Calculated properties

Calculations on rhombohedral Ag3TaSSe3 (space group R3m) with PBEsol yield a formation energy per atom of -0.41 eV/atom.